Task: estimate the DFT (r2SCAN) result for Hf3 Nb5 Ru4 (space group I4/mmm) (uniaxially strained by +2% along [001], zero transverse strain) (remark: without LO-TO splitting).
Answer: top zone-centre optical mode 228 cm^-1

Task: estimate the PBE0 result for Ba2 Mn1 O6 Te1 (space group Fm3̄m) (remark: not the ground state; without LO-TO splitting).
Answer: top zone-centre optical mode 718 cm^-1